Q: What does PET-OMAD-S (machine-learned potential) give for ordered Al0.75In0.25P in P-43m?
A: The V/N is 21.6 Å^3/atom.

Q: What does PBE+D3(BJ) give for 3R-MoSSe in R3m (2 GPa)?
A: The lattice parameter a is 3.198 Å, the unit-cell parameter c is 17.94 Å, the theoretical density is 6.489 g/cm^3, the ⟨d_NN⟩ is 2.436 Å, the minimum first-shell distance around Se is 2.517 Å and the maximum first-shell bond length around selenium is 2.517 Å.

Task: estimate the SevenNet-0 (machine-learned potential) result for N3NbTi2 in P-3m1 (+2.4% biaxial strain parallel to (0001)).
Answer: V/N 10.3 Å^3/atom

Q: What does PBE+D3(BJ) give for ordered In0.75Ga0.25Se in P3m1 (-1% biaxial strain parallel to (0001))?
A: The lattice parameter a is 3.915 Å, the unit-cell parameter c is 16.65 Å, the theoretical density is 5.486 g/cm^3, the ⟨d_NN⟩ is 2.603 Å, the minimum first-shell distance around In is 2.616 Å and the maximum first-shell bond length around indium is 2.776 Å.